Simulation summary

Crystal & Space group & System & Functional & Result & expt. \\
\hline
TaSe$_{2}$ & No. 194 & under biaxial strain of +0.75% in the (0001) plane & PBE+D3(BJ) & lattice parameter along the a axis 3.451 Å; unit cell dimension c 12.66 Å; D$_{calc}$ 8.621 g cm⁻³; average nearest-neighbor distance 2.601 Å; shortest Se nearest-neighbour distance 2.601 Å; largest Se–ligand distance in the first coordination shell 2.601 Å & unstrained TaSe2 (2H, P63/mmc): a = 3.437 Å, density = 8.66 g/cm³ \\
WCr3O8 & Pm & - & MACE-MPA-0 (machine-learned potential) & cell volume per atom 11.5 A^3/atom & - \\
MgCu$_{2}$ & No. 139 & uniaxial strain ε = +3% along [100] & DFT-PBE & D$_{calc}$ 5.821 g cm⁻³; average nearest-neighbor distance 2.597 Å; shortest Cu nearest-neighbour distance 2.533 Å; average lateral strain -1.528 % & unstrained MgCu2 (phase not stated): density = 5.8317 g/cm³ (single crystal, 80 K) \\
Ga2SeS & P-6m2 & -1.6% uniaxial strain along [1-100] & PBE+D3(BJ) & hole effective mass (harmonic mean over directions) 0.303 m_e; elastic strain energy 1.845 meV/atom; σ (uniaxial, tension positive) -1.510 GPa & - \\